{"formula": "rhombohedral AlVO4 (aluminium orthovanadate)", "sg": "R32", "xc": "r2SCAN+rVV10", "remark": "or more", "m*e along the heaviest axis [m0]": 50}